DFT results

- amorphous In-Ga-Zn oxide (In:Ga:Zn = 3:2:1), In atom (bonded to 6 O; 3.54 Å from the defect) at interstitial H (charge -1; as a hydroxyl; nearest metals Ga at 2.3 Å, Ga at 2.5 Å, In at 2.6 Å, In at 3.1 Å and In at 3.2 Å): r2SCAN meta-GGA (remark: such values missed their lab check, which had only other elements; a learned potential made the glass; metals trap two of the electrons, and in HSE06 such forms are almost never as stable as charge +1; includes a lasting rearrangement of the glass) ¹¹⁵In NMR quadrupolar coupling parameter C_Q -193 MHz, quadrupolar asymmetry parameter η_Q 0.27
- a-In-Zn-O (cation ratio In:Zn = 5:1), In atom (with a share of the trapped electrons; neighbours O at 2.11, 2.17, 2.24, 2.26 and 2.34 Å; nearest metal In at 2.91 Å; 2.42 Å from the defect) at an O vacancy holding one H (charge -1; as H on metal; the missing O was bonded to 4 In; nearest metals In at 2.0 Å, In at 2.2 Å, In at 2.3 Å, In at 2.4 Å and Zn at 3.3 Å): LAK on r²SCAN geometries (remark: such values missed their lab check, which had only other elements; a learned potential made the glass; it may ionize in a larger cell; metals trap two of the electrons, and in HSE06 such forms are almost never as stable as charge +1) ¹¹⁵In NMR quadrupolar coupling parameter C_Q 189 MHz, quadrupolar asymmetry parameter η_Q 0.53
- amorphous In-Ga oxide (In:Ga = 2:1), In atom (bonded to 5 O and 1 H; to 6 O without the defect; 2.27 Å from the defect) at an O vacancy holding one H (charge -1; as H on metal; the missing O was bonded to 2 In and 1 Ga; nearest metals Ga at 1.9 Å, In at 2.2 Å, In at 2.3 Å, In at 3.0 Å and In at 3.6 Å): r2SCAN meta-GGA (remark: such values missed their lab check, which had only other elements; a learned potential made the glass; it may ionize in a larger cell; metals trap two of the electrons, and in HSE06 such forms are almost never as stable as charge +1; includes a lasting rearrangement of the glass) ¹¹⁵In NMR quadrupolar coupling parameter C_Q 238 MHz, quadrupolar asymmetry parameter η_Q 0.29